DFT results

At the PBEsol ΔSCF on HSE06 geometries level, an O atom (bonded to 3 Hf at 2.05 to 2.20 Å; 3.4 Å from the defect's centre; 1.9 Å into the amorphous HfO2 from the interface) at a Ge dangling bond (backed by three Ge) (charge -1; 0.2 Å into the Ge from the interface) in a stack of HfO2 on Ge(001) (remark: atoms' shifts narrowly missed their lab check; one small model of the interface; includes a wider rearrangement of the stack) shows a ΔBE(O 1s) vs. the interior mean of defect-free amorphous HfO2 of -0.74 eV, an initial-state contribution to the O 1s core-level shift relative to the mean line position inside defect-free amorphous HfO2 of -0.47 eV and an O 1s final-state shift, referenced to the mean peak position in the interior of the pristine amorphous HfO2 of -0.27 eV.
At the LAK ΔSCF on r2SCAN geometries level, an O atom (neighbours Ga at 1.80 Å (which has 4 O), Ga at 1.86 Å (4 O), Ga at 2.27 Å (4 O); 2.59 Å from the defect) at an O vacancy (charge 0; the missing O was bonded to 2 In and 1 Ga; nearest metals Ga at 1.4 Å, In at 2.0 Å, In at 2.0 Å, Ga at 3.1 Å and Zn at 3.1 Å) in low-density non-crystalline InGaZnO4 (mass density 4.75 g/cm³) (remark: not checked against measurements; a learned potential made the glass) shows a ΔBE(O 1s) relative to the O mean in the defect-free film of -0.15 eV.
According to PBEsol ΔSCF on r2SCAN geometries, the N-vacancy pair (N_O–Vac_O) in tetragonal OSn (charge +1, atom: O with 4 Sn at 2.15 to 2.42 Å, 2.4 Å from the defect) (remark: such values missed their lab check) has an O 1s binding energy shift with respect to the pristine bulk of 0.18 eV.
According to HSE06 ΔSCF on r2SCAN geometries, an O atom (of a hydroxyl; neighbours Zn at 2.03 Å (which has 4 O), In at 2.24 Å (6 O), In at 2.26 Å (5 O); H at 1.011 Å; 1.01 Å from the defect) at interstitial H (charge +1; as a hydroxyl; nearest metals Zn at 2.3 Å, Zn at 2.4 Å, In at 2.5 Å, In at 2.7 Å and Zn at 2.9 Å) in non-crystalline In-Zn oxide of metal composition In:Zn = 1:5 (remark: a learned potential made the glass; without the cell's charged background, about 0.2 eV higher per unit of positive charge) has a ΔBE(O 1s) relative to the O mean in the defect-free film of 1.18 eV.
According to PBEsol ΔSCF on r2SCAN geometries, the Ca-Li pair (Ca_Ga–Li_Ga) in monoclinic Ga2O3 (charge -1, on the Ga site with 4 O at 1.84 to 1.87 Å and the Ga site with 6 O at 1.94 to 2.07 Å, atom: O with 1 O at 1.50 Å, 1 Li at 1.92 Å, 1 Ga at 2.01 Å and 1 Ca at 2.36 Å, 1.9 Å from the defect) (remark: such values missed their lab check; less sure, as charge may have moved towards the hole) has an O 1s core-level shift relative to the same site in the perfect crystal of 1.07 eV and an O 1s core-level binding energy shift relative to the average over O sites in the perfect crystal of 0.85 eV.
At the PBEsol ΔSCF on HSE06 geometries level, an O atom (bonded to 1 H at 0.97 Å and 2 Al at 1.81 to 1.89 Å; bonded to the added H; 3.1 Å into the amorphous Al2O3 from the interface at the Ga face (0001) of GaN) at an O vacancy with added H (charge +3; 2.7 Å into the amorphous Al2O3 from the interface at the Ga face (0001) of GaN) in a stack of Al2O3-on-GaN heterostructure with (0001) substrate orientation (remark: atoms' shifts narrowly missed their lab check; one small model of the interface; the glass has partly ordered; includes a wider rearrangement of the stack; atoms move off their sites; the passivant doesn't stay bonded at the defect) shows a ΔBE (O 1s, same atom, with defect minus without) of 3.63 eV, a ΔEB^initial(O 1s) vs. the same atom without the defect of 3.34 eV and a ΔEB^final(O 1s), screening term only, vs. the same atom without the defect of 0.29 eV.
At the HSE06 ΔSCF on r2SCAN+rVV10 geometries level, an O atom (bonded to Mo, and to Si of the surface) of intact adsorbed MoO2Cl2 on bare Si0.5Ge0.5(100) slab with surface dimers buckled in a p(2 × 2) pattern (surface concentration Γ = 0.82 nm⁻²) (remark: not checked against measurements; one random arrangement of the alloy; at best metastable, as a reacted form is lower; less sure, as electrons probably drifted into a level that the hole pulls down) shows an O 1s binding energy shift relative to O bonded to Mo in gas-phase MoO2Cl2 of -2.43 eV.
According to PBEsol ΔSCF on HSE06 geometries, an O atom (bonded to 3 Al at 1.76 to 1.84 Å; 2.2 Å from the defect's centre; 2.8 Å into the amorphous Al2O3 from the interface) at an O vacancy (charge +2; 4.4 Å into the amorphous Al2O3 from the interface) in a stack of β-Ga2O3(-201) capped with amorphous Al2O3 (remark: atoms' shifts narrowly missed their lab check; one small model of the interface; the glass has partly ordered; includes this model's interface dipole) has an O 1s core-level shift relative to the mean line in defect-free β-Ga2O3 of 2.48 eV, an initial-state part of the O 1s shift (relative to the mean line inside the β-Ga2O3 without the defect) of 1.45 eV and a final-state (screening) part of the O 1s shift (relative to the mean line inside the β-Ga2O3 without the defect) of 1.03 eV.
According to HSE06 ΔSCF on r2SCAN geometries, the Ge-Hf pair (Ge_Zr–Hf_Zr) in baddeleyite (O2Zr) (charge -2, atom: O with 1 Ge at 2.03 Å, 1 Zr at 2.05 Å and 1 Hf at 2.07 Å, 2.0 Å from the defect) (remark: such values missed their lab check) has an O 1s core-level shift relative to the same site in the perfect crystal of -0.42 eV and an O 1s core-level binding energy shift relative to the average over O sites in the perfect crystal of -0.67 eV.
According to PBEsol ΔSCF on HSE06 geometries, an O atom (bonded to 3 Si at 1.79 to 1.84 Å; 0.3 Å from the defect's centre; 1.0 Å into the 4H-SiC from the interface) at a C vacancy (charge +2; 0.8 Å into the 4H-SiC from the interface) in a stack of SiO2/4H-SiC(11-20) (remark: atoms' shifts narrowly missed their lab check; one small model of the interface; atoms move off their sites) has a ΔBE (O 1s, same atom, with defect minus without) of 2.44 eV, a ΔEB^initial(O 1s) vs. the same atom without the defect of 2.66 eV and a ΔEB^final(O 1s), screening term only, vs. the same atom without the defect of -0.22 eV.
At the PBEsol ΔSCF on r2SCAN geometries level, an added O atom (bonded to 6 Ti at 2.13 to 2.25 Å; 1.2 Å into the electrode from the electrode's outer plane that the polarization points towards) at O on N's site (1.2 Å into the electrode from the electrode's outer plane that the polarization points towards) in a stack of orthorhombic Hf0.5Zr0.5O2 between TiN(111) electrodes (remark: atoms' shifts narrowly missed their lab check; one small model of the interface; the stack's own moments are left out; the shift's zero is unsure by a few tenths of an eV; includes this model's interface dipole) shows an O 1s core-level shift from the average 3–5.5 Å-from-metal line of undefected orthorhombic Hf0.5Zr0.5O2 of 0.25 eV, an initial-state part of the O 1s shift (relative to the mean line 3 to 5.5 Å from the metal in the orthorhombic Hf0.5Zr0.5O2 without the defect) of 0.87 eV and a final-state (screening) part of the O 1s shift (relative to the mean line 3 to 5.5 Å from the metal in the orthorhombic Hf0.5Zr0.5O2 without the defect) of -0.62 eV.
At the PBEsol ΔSCF on HSE06 geometries level, an O atom (bonded to 1 H at 0.98 Å, 1 Ga at 1.99 Å and 1 In at 2.18 Å; bonded to the added H; 5.4 Å into the amorphous InGaZn4O7 from the interface) at Si on Zn's site with added H (charge +3; 3.7 Å into the amorphous InGaZn4O7 from the interface) in a stack of amorphous InGaZn4O7 capped with amorphous HfO2 (remark: atoms' shifts narrowly missed their lab check; one small model of the interface; includes a wider rearrangement of the stack) shows a ΔBE (O 1s, same atom, with defect minus without) of 2.25 eV, a ΔEB^initial(O 1s) vs. the same atom without the defect of 1.66 eV and a ΔEB^final(O 1s), screening term only, vs. the same atom without the defect of 0.59 eV.
At the PBEsol ΔSCF on r2SCAN geometries level, O on C's site next to Sc on Si's site in 4H-SiC [P63mc] (4H polytype, charge -1, on the C site with 4 Si at 1.88 to 1.90 Å and the Si site with 4 C at 1.88 to 1.89 Å, atom: O with 2 Si at 1.67 to 1.68 Å and 1 Sc at 2.11 Å, part of the defect) (remark: such values missed their lab check) shows an O 1s core-level shift with respect to O_C in the +2 charge state of -2.66 eV.
According to PBEsol ΔSCF on r2SCAN geometries, the N-Ti pair (N_O–Ti_Hf) in HfO4Si [No. 141] (charge +1, atom: O with 1 N at 1.51 Å, 1 Si at 1.73 Å and 1 Ti at 2.05 Å, 1.5 Å from the defect) (remark: such values missed their lab check) has an O 1s binding energy shift with respect to the pristine bulk of 2.51 eV.
At the HSE06 ΔSCF on r2SCAN+rVV10 geometries level, an O atom (in C2H5O; bonded to C, and to 3 Zn of the surface) of the adsorbed product of the step OH* + EtOH → OEt* + H2O on ZnO(0001) (wurtzite, hydroxylated, 5.6 bridging OH/nm²) (surface concentration Γ = 0.92 nm⁻²) (remark: not checked against measurements; the slab has an unscreened polarization field; the product may have lower forms) shows an O 1s CLS vs. O bonded to H and C in gas-phase ethanol of -4.55 eV.
At the HSE06 ΔSCF on r2SCAN geometries level, an O atom (neighbours Ga at 1.82 Å (which has 4 O), Ga at 1.95 Å (4 O), Zn at 1.99 Å (4 O)) in amorphous Ga-Zn oxide (Ga:Zn = 5:1) (defect-free, quenched sample 6) (remark: not checked against measurements; a learned potential made the glass) shows a ΔBE(O 1s) relative to the O mean in the defect-free film of -0.12 eV.
According to r2SCAN ΔSCF, an O atom (neighbours Zn at 1.99 Å (which has 5 O), Zn at 2.05 Å (4 O), In at 2.06 Å (4 O), Zn at 2.07 Å (5 O); 2.98 Å from the defect) at an O vacancy holding one H (charge +1; as H on metal; the missing O was bonded to 2 In and 2 Zn; nearest metals Zn at 1.9 Å, In at 2.3 Å, Zn at 2.6 Å, In at 2.7 Å and Zn at 3.1 Å) in non-crystalline In-Zn oxide of metal composition In:Zn = 1:2 (remark: not checked against measurements; a learned potential made the glass; without the cell's charged background, about 0.2 eV higher per unit of positive charge) has a ΔBE(O 1s) relative to the O mean in the defect-free film of 0.16 eV.
At the PBEsol ΔSCF on HSE06 geometries level, an O atom (bonded to 2 Si at 1.62 Å with an angle of 123°; 4.8 Å from the defect's centre; 5.7 Å into the amorphous SiO2 from the interface) at an O vacancy (charge 0; 3.2 Å into the amorphous SiO2 from the interface) in a stack of amorphous InGaZnO4 capped with amorphous SiO2 (remark: atoms' shifts narrowly missed their lab check; one small model of the interface; includes this model's interface dipole) shows a ΔBE(O 1s) vs. the interior mean of defect-free amorphous InGaZnO4 of 1.41 eV, an initial-state contribution to the O 1s core-level shift relative to the mean line position inside defect-free amorphous InGaZnO4 of -0.47 eV and an O 1s final-state shift, referenced to the mean peak position in the interior of the pristine amorphous InGaZnO4 of 1.88 eV.
According to LAK ΔSCF on r2SCAN geometries, an O atom (neighbours Ga at 1.83 Å (which has 5 O), Zn at 1.92 Å (4 O), Zn at 1.93 Å (3 O); 2.93 Å from the defect) at an O vacancy (charge 0; the missing O was bonded to 1 Ga and 3 Zn; nearest metals Zn at 1.4 Å, Zn at 1.8 Å, Zn at 1.8 Å, Ga at 3.2 Å and Zn at 3.2 Å) in non-crystalline Ga-Zn oxide of metal composition Ga:Zn = 1:2 (remark: not checked against measurements; a learned potential made the glass; includes a lasting rearrangement of the glass) has a ΔBE(O 1s) relative to the O mean in the defect-free film of 0.01 eV.
At the r2SCAN ΔSCF on HSE06 geometries level, an O atom (bonded to 3 Si at 1.75 to 1.81 Å; 2.5 Å from the defect's centre; 0.4 Å into the Si from the interface) at interstitial H (charge +1; 0.1 Å into the amorphous SiO2 from the interface) in a stack of SiO2 on Si(110) (remark: atoms' shifts narrowly missed their lab check; one small model of the interface) shows a ΔBE (O 1s, same atom, with defect minus without) of 2.20 eV.
At the PBEsol ΔSCF on r2SCAN+rVV10 geometries level, a surface O atom (bonded to O and 3 La; 1.4 Å below the adsorbate-free surface's top heavy atom) beside reacted ClF3 (split into ClF (on La) and 2 × F (on La)) on bare h-La2O3(0001) (surface concentration Γ = 0.83 nm⁻²) (remark: its lab check passed, but had no case like this; the substrate's O line converged slowly; other products may be lower; a little less sure, as it converged slowly) shows an O 1s chemical shift referenced to the substrate's own O 1s line of 2.93 eV.
According to HSE06 ΔSCF, an O atom (bonded to 2 Si at 1.59 to 1.62 Å with an angle of 143°; 3.4 Å from the defect's centre; 1.0 Å into the amorphous SiO2 from the interface) at interstitial H (charge +1; 2.3 Å into the amorphous SiO2 from the interface) in a stack of amorphous SiO2 capped with amorphous Al2O3 (remark: atoms' shifts narrowly missed their lab check; one small model of the interface; includes a wider rearrangement of the stack; includes this model's interface dipole) has a ΔBE(O 1s) vs. the interior mean of defect-free amorphous Al2O3 of 1.02 eV.
According to RPBE ΔSCF on r2SCAN+rVV10 geometries, an O atom (in CH2O; bonded to C, and to 3 Co of the surface) of the adsorbed product of the step OMe* → H2C=O* + H* (earlier: OMe is adsorbed alone) on adsorbate-free Co(0001) (surface concentration Γ = 1.19 nm⁻²) (remark: not checked against measurements; the product may have lower forms) has a core-level O 1s binding-energy shift (relative to O bonded to H and C in gaseous MeOH, after adding the adsorbate-free surface's work function) of -2.95 eV.
According to HSE06 ΔSCF on r2SCAN geometries, an O atom (neighbours Zn at 1.93 Å (which has 4 O), Zn at 1.97 Å (4 O), Zn at 1.98 Å (3 O), Zn at 2.01 Å (3 O); 1.94 Å from the defect) at an O vacancy with one H 4.2 Å away (charge -1; as H on metal; the missing O was bonded to 1 Ga and 3 Zn; the metals nearest to the vacant site are Zn at 1.4 Å, Zn at 1.4 Å, Zn at 1.6 Å, Zn at 3.4 Å and Zn at 3.4 Å) in amorphous In-Ga-Zn oxide (In:Ga:Zn = 1:3:6) (remark: not checked against measurements; a learned potential made the glass; metals trap two of the electrons, and in HSE06 such forms are almost never as stable as charge +1; without the cell's charged background, about 0.2 eV higher per unit of positive charge) has a ΔBE(O 1s) relative to the O mean in the defect-free film of -1.17 eV.